Calculated properties

At the r²SCAN+rVV10 level, C18H20Li2O12 (space group P-1) shows a modulus of rigidity (G) of 7.8 GPa, a modulus of elasticity in tension of 20.3 GPa, a Poisson's ratio ν of 0.30, a density of 1.60 g cm⁻³, a bulk modulus of 13.2 GPa and a universal anisotropy index A^U of 11.
At the r²SCAN+rVV10 level, SnBSe3 (space group #1) shows a modulus of rigidity (G) of 13.0 GPa, a modulus of elasticity in tension of 33.0 GPa, a Poisson's ratio ν of 0.27, a density of 4.93 g cm⁻³, a bulk modulus of 21.6 GPa and a universal anisotropy index A^U of 6.2.
According to r²SCAN, SrMg2SnGe (space group I4mm) has a modulus of rigidity (G) of 28.6 GPa, a modulus of elasticity in tension of 71.1 GPa, a Poisson's ratio ν of 0.24, a density of 4.23 g cm⁻³, a bulk modulus of 46.2 GPa and a universal anisotropy index A^U of 0.22.
According to r²SCAN, ScSbO4 (space group #65) has a modulus of rigidity (G) of 100 GPa, a modulus of elasticity in tension of 256 GPa, a Poisson's ratio ν of 0.28, a density of 5.38 g cm⁻³, a bulk modulus of 186 GPa and a universal anisotropy index A^U of 1.8.